First-principles data

| Crystal | Space group | Case | Functional | Remark | Result |
|---|---|---|---|---|---|
| a-SiN:H with 20 at.% H (Si44N62H26 model) | - | one Xe atom, bottleneck site of one supercell, within a ring formed by 7 Si and 7 N atoms, centred 1.38 Å from the closest atom of the undistorted network, shortest contact Xe···H = 2.28 Å | r2SCAN on r2SCAN+rVV10 geometries | not checked against measurements; the glass is a bond-switching model; bonds of the glass change; counted from a lower form of the glass | barrier to diffusion (highest point of the easiest path through the glass, relative to the lowest site) 5.58 eV |
| hydroxylated α-quartz SiO2(0001) (9.7 geminal silanols/nm²) | - | ordered monolayer of the aminosilane C8H21NSi (O-H* + R-SiMe2(NMe2) → O-SiMe2R* + HNMe2, R = butyl), packing density 3.25 molecules/nm², 2 per supercell | r2SCAN+rVV10 on rev-vdW-DF2 geometries | this kind of calculation missed its lab check; such changes were mostly too negative | change in work function on coating (the step in the vacuum level, with no band bending) -1.18 eV |
| amorphous InGaZnO4 (cooled at 3 K/ps) | - | O atom (bonded to 1 Ga and 3 Zn; 2.99 Å from the defect) at an O vacancy holding one H (charge -1; as H on metal; the missing O was bonded to 2 In and 1 Zn; nearest metals In at 1.8 Å, In at 1.8 Å, Zn at 2.0 Å, Ga at 3.0 Å and Ga at 3.4 Å) | LAK on r2SCAN geometries | such values missed their lab check; a learned potential made the glass; metals trap two of the electrons, and in HSE06 such forms are almost never as stable as charge +1 | quadrupole coupling C_Q of ¹⁷O 3.08 MHz |
| gaseous AlHCl2 | - | 10 Pa mixed with 100 Pa of N2 | unimolecular rate theory on ωB97M-V//PBE0-D3(BJ) | this method missed its lab check on main-group rates | log10 of the total one-step unimolecular decomposition rate in s⁻¹ (100 °C) -28.0; log10 of the total one-step unimolecular decomposition rate in s⁻¹ (200 °C) -19.6; log10 of the total one-step unimolecular decomposition rate in s⁻¹ (300 °C) -14.2; log10 of the total one-step unimolecular decomposition rate in s⁻¹ (400 °C) -10.5 |
| aqueous half-reaction [SnCl2(OH)2(H2O)2] + 2 H⁺ + 2 e⁻ ⇌ [SnCl2(H2O)2] + 2 H2O | - | - | ωB97M-V/SMD//B3LYP-D4 with no outer waters | this method missed its lab check; the method's mean absolute error on like measurements is 0.49 V | standard reduction potential vs SHE 0.44 V |
| m-HfO2(001) between two TaC(001) contacts | - | Ta atom (bonded to 1 O at 2.19 Å and 5 C at 2.20 to 2.30 Å; in the electrode's outer plane) in a stack | r2SCAN ΔSCF | atoms' shifts narrowly missed their lab check; one small model of the interface | difference of the Ta 4f binding energy from that of gaseous TaF5 (the solid's counted from the Fermi level, and the gas's from the vacuum level) -11.82 eV; core-level Ta 4f binding-energy shift (relative to the mean line inside the electrode) 0.16 eV |
| single Co adatom on 1 ML pseudomorphic Pd/Ru(0001) | - | - | DFT-PBEsol | not checked against measurements; the added element's arrangement is assumed | hopping diffusion barrier in the easiest direction 0.093 eV |
| Mo(CO)6 adsorbed on bare bixbyite In2O3(111) | - | coverage 0.56 per nm², intact | rev-vdW-DF2//r2SCAN+rVV10 | not checked against measurements; the gap nearly closes, so it's sensitive to the cell and method; a bond of the surface opens | adsorption energy (negative if bound) -0.66 eV |
| gaseous AlH2(NH2) | - | name: amidodihydridoaluminium | B2GP-PLYP-D3(BJ)//ωB97X-D3(BJ) | not checked against measurements; the ion is at best metastable | adiabatic electron affinity -0.25 eV; anion vertical detachment energy 0.42 eV |
| clean (110) surface of molybdenum | - | reaction [C4H9S]* + TaCl5 → Cl* + [C4H9S]TaCl4* at a full inhibitor layer of butanethiol (bound by BuSH → C4H9S* + ½ H2; 5.9 per nm²), less one molecule per cell,, 1.54 nm² of surface per supercell | rev-vdW-DF2//r2SCAN+rVV10 | not checked against measurements; other bonds change too | reaction energy (from the separated reactants to the adsorbed products) -1.76 eV |
| hydroxylated (-111) surface of monoclinic HfO2 with 2.3 terminal and 2.3 bridging OH groups per nm² | - | surface O atom (bonded to Hf, and to Hf of the adsorbate; accepting an H bond from O; level with the adsorbate-free surface's top heavy atom) beside the adsorbed product of the step O-H* + Hf(MeCp)2Me(OMe) → O-Hf(MeCp)Me(OMe)* + MeCpH, adsorbed at an areal density of 0.76/nm² | HSE06 ΔSCF on r2SCAN+rVV10 geometries | its lab check passed, but had no case like this; the product may have lower forms | core-level O 1s binding energy (from the vacuum level of the adsorbate-free surface, calibrated to one measured line) 534.71 eV; core-level O 1s binding-energy shift (relative to the substrate's own line) -0.48 eV |
| the gas-phase reaction MoF4Cl → MoF4 + Cl | - | - | ωB97M-V//PBE0-D3(BJ) | - | bond dissociation enthalpy at 298 K 254.3 kJ/mol; Gibbs energy of reaction at 298 K and 1 bar 213 kJ/mol; Gibbs energy of reaction at 500 K and 1 bar 185 kJ/mol; Gibbs energy of reaction at 700 K and 1 bar 158 kJ/mol |
| β-Si3N4 | - | interstitial tantalum, most favourable atomic arrangement for each defect charge | DD-r2SCAN | the supercell may bias an open shell's anisotropy; not checked against measurements | lowest principal value of the elastic dipole (positive if it expands the crystal) (charge 0) 1.2 eV; middle principal value of the elastic dipole (positive if it expands the crystal) (charge 0) 1.2 eV; highest principal value of the elastic dipole (positive if it expands the crystal) (charge 0) 18.3 eV |
| bare rhodium (111) facet | - | etch step HF(g) → F (on 3 Rh) + H (on 3 Rh) (HF breaking its H-F bond), periodic surface cell, 0.99 nm² in area | r2SCAN+rVV10 | r2SCAN+rVV10's magnetism here may be an artefact | Bader charge of the reacting F atom at the transition state -0.62 e; Bader charge of the reacting H atom at the transition state 0.23 e |
| O vacancy with added Cl near the amorphous HfO2/amorphous In2O3 interface | - | 2.4 Å from interface 1 on the amorphous In2O3 side | HISS | one site in one model; a metastable level in HSE06; includes a wider rearrangement of the stack; the same calculation in HSE06 missed its lab check | transition level above valence band of amorphous In2O3 (+2/+1) 1.11 eV |
| otherwise clean GaAs(111)A-2×2 | - | reaction AsH3(g) + CH3* → AsH2* + CH4(g) (exchange with a surface group; the molecule's H atom bonds to the surface group's C atom, and the rest of the molecule stays on the surface) at a surface Ga atom, a neighbouring As bears H, 1.66 nm² cell | HSE06-D3(BJ)//r2SCAN+rVV10 | not checked against measurements | activation barrier (from the adsorbed state) 1.02 eV; transition-state energy (relative to the separated reactants) 0.36 eV; reverse barrier (from the adsorbed products) 1.62 eV |
| reaction Ti(CH3)Cp2* → Ti(CH3)(Cp)* + (Cp)* on Si-terminated C54-TiSi2(111) | - | - | RPBE//rev-vdW-DF2 | a much lower path may exist; DFT didn't follow the whole path | activation barrier from the adsorbed reactant 1.47 eV |
| ordered Hf0.5Zr0.5O2 | P-1, no. 2 | interstitial zinc, ordered alloy | r2SCAN with HSE06 band edges | a lower state may be missing; such peaks were too low in GaN | emission peak if radiative (hole capture at charge 0) 2.76 eV |
| gaseous Ti(NH3) | - | name: amminetitanium | r2SCAN-D4//ωB97X-D3(BJ) | not checked against measurements | vertical ionization energy 4.94 eV; adiabatic ionization energy 4.93 eV |
| 3C-SiC | - | silicon-site yttrium, net charge -1 e | DFT-PBEsol | from a small supercell, whose images affect the defect strongly | on-site force constant of Y (in any direction) 21.4 eV/Å² |
| lone Cu adatom on the Au-alloyed W(110) surface, with Au in 25% of top-layer sites | - | - | transition-state theory on PBEsol with r2SCAN+rVV10's prefactor | not checked against measurements; the added element's arrangement is assumed; the prefactor is assumed, and may be tenfold off | rate per path of exchange with a surface atom (25 °C) 2200 s⁻¹; rate per path of exchange with a surface atom (100 °C) 140000 s⁻¹; rate per path of exchange with a surface atom (250 °C) 1.6e+07 s⁻¹; rate per path of exchange with a surface atom (400 °C) 2.2e+08 s⁻¹ |
| diamond cubic Si | Fd-3m, no. 227 | substitutional thallium atom, charge 0, spin 1/2, about C3v symmetry, nucleus: Tl with 4 Si at 2.52 to 2.64 Å, part of the defect, 2.64 Å from the atom with the most spin | PBEsol on HSE06 geometries | probably depends on the cell's size; the isotropic part lacks core polarization | isotropic ²⁰⁵Tl hyperfine coupling a -343 MHz; axial ²⁰⁵Tl hyperfine coupling b (A∥ = a + 2b) 238 MHz |
| a single Ru adatom on Ta(110) with Au in a quarter of its top layer | - | - | transition-state theory on RPBE with r2SCAN+rVV10's prefactor | not checked against measurements; the added element's arrangement is assumed; the prefactor is assumed, and may be tenfold off | rate per path of exchange with a surface atom (25 °C) 220 s⁻¹; rate per path of exchange with a surface atom (100 °C) 23000 s⁻¹; rate per path of exchange with a surface atom (250 °C) 4.7e+06 s⁻¹; rate per path of exchange with a surface atom (400 °C) 8.8e+07 s⁻¹ |
| am-Al2O3 with a surface OH concentration of 7.2 per nm² | - | N atom (in C8H25MoN4; bonded to 2 C and Mo; accepting an H bond from O) of reacted Mo(NMe2)4 (turned into C8H25MoN4 (with H from the slab, on O)), adsorbed at an areal density of 0.90/nm² | r2SCAN+rVV10 | one small patch, and a learned potential made the glass; the surface is metastable, as it has a lower form; other products may be lower | bond length N-C 1.46 Å; bond length N-Mo 1.99 Å; hydrogen-bond length from H to its acceptor (accepted from O) 2.09 Å; height above the adsorbate-free surface's top heavy atom 1.0 Å |